Calculated properties

| Formula | System | Functional | Remark | max. F restoring force [eV/Å] | Vertical rise Δz of F at maximum force [Å] | Polar emission angle as the F comes clear of the surface [°] | Surface-parallel component of the F kinetic energy at escape [eV] | Slab kinetic energy as the F atom clears the surface [eV] | Displacement of the most displaced slab atom as the fluorine atom clears the surface [Å] |
|---|---|---|---|---|---|---|---|---|---|
| initially bare cubic TaN(100), then modified (added F: 1.3 per nm²) | recoil ejection of F from the surface, outward normal impulse on an outermost fluorine atom bound to 1 surface tantalum atom, recoil energy 6.29 eV, one trajectory in a 0.77 nm² simulation cell at 0 K | r2SCAN molecular dynamics | the fragment may still share charge with the slab where its flight was stopped | 3.16 | 0.45 | 1 | 0.00 | 0.05 | 0.22 |
| fluorinated m-ZrO₂(1̄11) (18.0 F/nm²) | recoil ejection of F from the surface, 8.559 eV recoil of the topmost F atom (1 F-Zr bond to the surface) at 25° to the outward normal, random open azimuth, 1.33 nm² supercell, 0 K, one trajectory | r2SCAN molecular dynamics | - | 3.98 | 0.56 | 48 | 1.29 | 0.23 | 0.30 |